Calculated properties

monoclinic Ba<sub>2</sub>H<sub>6</sub>NiO<sub>6</sub> (P2<sub>1</sub>/c)
functional: r²SCAN+U
bulk modulus B: 44 GPa

tetragonal Nb<sub>5</sub>Se<sub>2</sub> (I4/mmm)
functional: DFT (r2SCAN)
magnetic moment: 0.00 μ_B/atom